Calculated properties

| compound | case | theory | remark | result |
|---|---|---|---|---|
| adsorbate layer of CH3C on Al3Ta(110) with Al termination | periodic surface cell of 1.4 square nanometres | RPBE//rev-vdW-DF2 | not checked against measurements; the surface itself rearranges | average formation energy per adsorbate at a coverage of 7.2 nm⁻², relative to gas-phase CH4 and H2 3.14 eV; average formation energy per adsorbate at a coverage of 12.9 nm⁻², relative to gas-phase CH4 and H2 4.29 eV |
| an adlayer of atomic H on Co/Si-terminated CoSi(100) | 1.17 nm² cell | optB88-vdW//rev-vdW-DF2 | not checked against measurements | mean formation energy per adsorbate at 20.5 per nm², against H2(g) -0.09 eV |
| layer of SiH3 adsorbed on the silicon-terminated (021) face of ZrSi2 (indexed with c < a < b) | periodic surface cell of 0.92 square nanometres | r²SCAN+rVV10//rev-vdW-DF2 | not checked against measurements; at best metastable in rev-vdW-DF2 | average formation energy per adsorbate at a coverage of 8.7 nm⁻², relative to gas-phase SiH4 and H2 -0.31 eV; average formation energy per adsorbate at a coverage of 9.8 nm⁻², relative to gas-phase SiH4 and H2 -0.10 eV |
| an adlayer of atomic N on Si-terminated hexagonal MoSi2(10-11) | 1.07 nm² cell | RPBE//rev-vdW-DF2 | not checked against measurements | mean formation energy per adsorbate at 0.9 per nm², against N2(g) -0.09 eV |
| N/NiSi2(111) adlayer system with atomic N on the Si termination | periodic surface cell of 1.15 square nanometres | RPBE//rev-vdW-DF2 | not checked against measurements; the surface itself rearranges; at best metastable in rev-vdW-DF2; lies above a mixture of thinner and denser layers in rev-vdW-DF2; may be far too high, as forms that rebuild the surface were set aside | mean formation energy per adsorbate at 5.2 per nm², against N2(g) 0.55 eV |
| adsorbed layer of SiF on Si-terminated C54-TiSi2(111) | periodic surface cell of 1.36 square nanometres | optB88-vdW//rev-vdW-DF2 | not checked against measurements; the surface itself rearranges; at best metastable in rev-vdW-DF2; lies above a mixture of thinner and denser layers in rev-vdW-DF2 | adsorbate formation energy, averaged over all adsorbates at 12.5/nm², with respect to HF(g), SiH4(g) and H2(g) -1.08 eV |
| adsorbed CH on the Al-terminated (001) surface of θ-CuAl2 | periodic surface cell of 1.46 square nanometres | optB88-vdW//rev-vdW-DF2 | not checked against measurements; the surface itself rearranges | average formation energy per adsorbate at a coverage of 9.6 nm⁻², relative to gas-phase CH4 and H2 0.91 eV |
| adlayer of OH on Si-terminated IrSi(011) (axes b < a < c) | periodic surface cell of 1.57 square nanometres | optB88-vdW//rev-vdW-DF2 | not checked against measurements; the surface itself rearranges; at best metastable in rev-vdW-DF2 | average formation energy per adsorbate at a coverage of 12.7 nm⁻², relative to gas-phase H2O and H2 -0.68 eV |
| adsorbate layer of CHC on CoSi2(111) with Si termination | periodic surface cell of 1.12 square nanometres | RPBE//rev-vdW-DF2 | not checked against measurements | average formation energy per adsorbate at a coverage of 0.9 nm⁻², relative to gas-phase CH4 and H2 3.83 eV; average formation energy per adsorbate at a coverage of 2.7 nm⁻², relative to gas-phase CH4 and H2 3.86 eV; average formation energy per adsorbate at a coverage of 3.6 nm⁻², relative to gas-phase CH4 and H2 3.90 eV; average formation energy per adsorbate at a coverage of 4.5 nm⁻², relative to gas-phase CH4 and H2 4.00 eV; average formation energy per adsorbate at a coverage of 5.4 nm⁻², relative to gas-phase CH4 and H2 4.10 eV; average formation energy per adsorbate at a coverage of 6.3 nm⁻², relative to gas-phase CH4 and H2 4.16 eV |
| adlayer of atomic Rh on Si-terminated MnP-type RhSi(011) (axes b < a < c) | periodic surface cell of 1.58 square nanometres | optB88-vdW//rev-vdW-DF2 | not checked against measurements; the surface itself rearranges; lies above a mixture of thinner and denser layers in rev-vdW-DF2 | average formation energy per adsorbate with respect to solid Rh, 7.6 adsorbates/nm² 0.41 eV; average formation energy per adsorbate with respect to solid Rh, 10.1 adsorbates/nm² 0.36 eV; average formation energy per adsorbate with respect to solid Rh, 15.2 adsorbates/nm² 0.31 eV |
| surface-bound SiH on the (111) facet of iridium | periodic surface cell of 1.03 square nanometres | r²SCAN+rVV10//rev-vdW-DF2 | lies above a mixture of thinner and denser layers in rev-vdW-DF2 | average formation energy per adsorbate at a coverage of 11.6 nm⁻², relative to gas-phase SiH4 and H2 -1.60 eV; average formation energy per adsorbate at a coverage of 13.6 nm⁻², relative to gas-phase SiH4 and H2 -1.24 eV |
| Si/δ-Ni2Si(100), Ni-terminated, axes b < a < c | periodic surface cell of 1.05 square nanometres | rev-vdW-DF2 | not checked against measurements | average formation energy per adsorbate at a coverage of 15.3 nm⁻², relative to gas-phase SiH4 and H2 -0.50 eV |